[PBE0-D3(BJ)//ωB97X-D3(BJ)] the gas-phase dissociative ionization e⁻ + GaH3(NCMe) → GaH2(NCMe) + H⁺ + 2 e⁻, NCMe: acetonitrile (remark: not checked against measurements): Eth (thermochemical, 0 K) = 16.97 eV
[ωB97M-V//ωB97X-D3(BJ)] gas-phase dissociative ionization e⁻ + Mn(allyl)2 → Mn(allyl) + allyl⁺ + 2 e⁻ (remark: not checked against measurements; a ground state's spin is unsure): Eth (thermochemical, 0 K) = 10.24 eV
[B2GP-PLYP-D3(BJ)//ωB97X-D3(BJ)] gas-phase reaction e + Ge(SH)2 → SH⁺ + Ge(SH) + 2e (remark: not checked against measurements): Eth (thermochemical, 0 K) = 13.56 eV
[PBE0-D3(BJ)//ωB97X-D3(BJ)] reaction Si(O)H(g) + e⁻ → SiO(g) + H⁻(g) (remark: not checked against measurements): Eth (thermochemical, 0 K) = 0.46 eV
[PBE0-D3(BJ)//ωB97X-D3(BJ)] gas-phase dissociative ionization e⁻ + GaMe2(NEtMe) → GaMe2⁺ + NEtMe + 2 e⁻ (remark: not checked against measurements): Eth (thermochemical, 0 K) = 9.14 eV
[r2SCAN-D4//ωB97X-D3(BJ)] the gas-phase ion-pair formation e⁻ + Ru(CO)2(N2) → Ru(CO)(N2)⁻ + CO⁺ + e⁻ (remark: not checked against measurements): Eth (thermochemical, 0 K) = 14.37 eV
[r2SCAN-D4//ωB97X-D3(BJ)] Mo(CO)2⁺ + Br + 2e⁻ channel in electron ionization of gaseous MoBr(CO)2 (remark: not checked against measurements; a ground state's spin is unsure): Eth (thermochemical, 0 K) = 11.07 eV
[B2GP-PLYP-D3(BJ)//ωB97X-D3(BJ)] ion-pair production in the gas phase (e + AsClBr2 → AsBr2⁺ + Cl⁻ + e) (remark: not checked against measurements): Eth (thermochemical, 0 K) = 7.89 eV
[ωB97M-V//ωB97X-D3(BJ)] the gas-phase dissociative electron attachment e⁻ + MoO2I → MoOI + O⁻ (remark: not checked against measurements; unsure, as CCSD(T) disagrees): Eth (thermochemical, 0 K) = 4.56 eV
[B2GP-PLYP-D3(BJ)//ωB97X-D3(BJ)] gas-phase dissociative ionization e⁻ + AlH2(OMe) → AlH2⁺ + OCH3 + 2 e⁻ (remark: not checked against measurements): Eth (thermochemical, 0 K) = 12.02 eV
[ωB97M-V//ωB97X-D3(BJ)] gas-phase ion-pair formation e⁻ + Hf(NMe2)3(OMe) → Hf(NMe2)2(OMe)⁺ + NMe2⁻ + e⁻ (remark: not checked against measurements): Eth (thermochemical, 0 K) = 9.08 eV
[r2SCAN-D4//ωB97X-D3(BJ)] gas-phase dissociative electron attachment e⁻ + OtBu → tBu⁻ + O, parent molecule: tert-butoxyl radical (remark: not checked against measurements): Eth (thermochemical, 0 K) = 4.13 eV
[r2SCAN-D4//ωB97X-D3(BJ)] gas-phase dissociative ionization e⁻ + Mo(NMe2)2 → Mo(NMe2)⁺ + NMe2 + 2 e⁻ (remark: not checked against measurements): Eth (thermochemical, 0 K) = 9.09 eV
[ωB97M-V//ωB97X-D3(BJ)] electron-impact cracking of AsH2(SH) gas to AsH2⁺ + SH + 2e⁻ (remark: not checked against measurements): Eth (thermochemical, 0 K) = 11.85 eV
[B2GP-PLYP-D3(BJ)//ωB97X-D3(BJ)] ion-pair production in the gas phase (e + PtCl4 → PtCl3⁺ + Cl⁻ + e) (remark: not checked against measurements): Eth (thermochemical, 0 K) = 8.11 eV
[B2GP-PLYP-D3(BJ)//ωB97X-D3(BJ)] dissociative electron attachment to gas-phase GeHFCl2 yielding GeHFCl⁻ + Cl (remark: not checked against measurements): Eth (thermochemical, 0 K) = 1.22 eV